Calculated properties

| Formula | Case | Method | Greatest force pulling the SiF back [eV/Å] | Rise of the SiF at the greatest force [Å] | Angle of its flight from the normal (as the SiF comes clear) [degrees] | Kinetic energy of its lateral motion (as the SiF comes clear) [eV] | Kinetic energy of its rotation and vibration (as the SiF comes clear) [eV] | Kinetic energy of the slab (as the SiF comes clear) [eV] |
|---|---|---|---|---|---|---|---|---|
| Si(111), with one H on each top Si atom, then modified (H replaced by F: 5.2 per nm²) | recoil ejection of SiF from the surface, kick along the outward normal to the group SiF as a whole, which has 3 Si-Si bonds to the surface and whose Si lies 1.62 Å below the highest atom, 1.15 nm² cell at 0 K, one trajectory after a recoil of 7.459 eV | r2SCAN molecular dynamics | 4.79 | 1.11 | 1 | 0.00 | 0.00 | 0.96 |